{"formula": "PbSnSTe", "sg": "Cm", "xc": "r2SCAN meta-GGA", "volume [Å³ per atom]": 30.3}
{"formula": "BaPbSnTe3", "sg": "C2/m", "xc": "DFT (PBEsol)", "volume [Å³ per atom]": 35.4}
{"formula": "CaAl2B2O7", "sg": "R-3c", "xc": "DFT (PBEsol)", "volume [Å³ per atom]": 13.1}
{"formula": "Al3InSbTe3", "sg": "Immm", "xc": "DFT (PBEsol)", "volume [Å³ per atom]": 25.2}
{"formula": "ordered YSc0.5In0.5N2", "sg": "Pmm2", "xc": "r2SCAN meta-GGA", "volume [Å³ per atom]": 13.4}
{"formula": "Ba3SrCa2Pd3Ag3", "sg": "C2", "xc": "r2SCAN meta-GGA", "volume [Å³ per atom]": 29.8}
{"formula": "YScTaNbO8", "sg": "P2", "xc": "DFT (PBEsol)", "volume [Å³ per atom]": 12.0}
{"formula": "Co2GaOs2", "sg": "Cm", "xc": "MACE-MPA-0 (machine-learned potential)", "volume [Å³ per atom]": 12.7}